DFT results

When a surface Co atom (bonded to 9 Co, and to S of the adsorbate; 0.1 Å above the adsorbate-free surface's top heavy atom) beside reacted H2S (split into S (on Co) and 2 × H (on Co)) on bare Co(0001) (coverage 1.19 per nm²) is calculated with r²SCAN ΔSCF on r²SCAN+rVV10 geometries (remark: its calibration, in a metal, may not carry over; other products may be lower; about the mean of a spin-split line), the Co 2p3/2 binding energy (referenced to the Fermi level, calibrated to one measured line) is 778.39 eV. When a surface Co atom (bonded to 7 Si, and to 2 C of the adsorbate; 0.4 Å below the adsorbate-free surface's top heavy atom; one of 3 alike) beside intact adsorbed benzene on bare CoSi$_2$(111) slab whose topmost trilayer is Si–Co–Si (areal coverage of 0.91 per square nanometer) is calculated with r²SCAN ΔSCF on r²SCAN+rVV10 geometries (remark: its lab check passed, but had no case like this; its calibration, in a metal, may not carry over), the Co 2p3/2 binding energy (referenced to the Fermi level, calibrated to one measured line) is 778.66 eV.